Calculated properties

PET-OMat-S (machine-learned potential) run on TiRuRhIn (space group F-43m) finished: lowest optical-branch frequency at the BZ center (negative for an imaginary mode) = 190.5 1/cm
MACE-MPA-0 (machine-learned potential) run on Pd3CuSn2Sb6 (space group R-3) finished: lowest optical-branch frequency at the BZ center (negative for an imaginary mode) = 41.58 1/cm
r2SCAN meta-GGA run on VMnIrNi (space group Pmmm) (remark: doubtful) finished: lowest optical-branch frequency at the BZ center (negative for an imaginary mode) = 155.3 1/cm
PET-MAD-S 1.6 (machine-learned potential) run on Sc2Cu2Sn (space group P4/mbm) finished: lowest optical-branch frequency at the BZ center (negative for an imaginary mode) = 86.91 1/cm
r2SCAN meta-GGA run on V3PdN (space group Pm-3m, cubic) finished: lowest optical-branch frequency at the BZ center (negative for an imaginary mode) = 163.5 1/cm
DFT (PBEsol) run on CaAg6Ge2 (space group P4/mmm) finished: lowest optical-branch frequency at the BZ center (negative for an imaginary mode) = 62.44 1/cm
SevenNet-l3i5 (machine-learned potential) run on Ag2ScAlO4 (space group R-3m, rhombohedral) finished: lowest optical-branch frequency at the BZ center (negative for an imaginary mode) = 21.33 1/cm
DFT (PBEsol) run on SbNi2GaO6 (space group R3) finished: lowest optical-branch frequency at the BZ center (negative for an imaginary mode) = 168.6 1/cm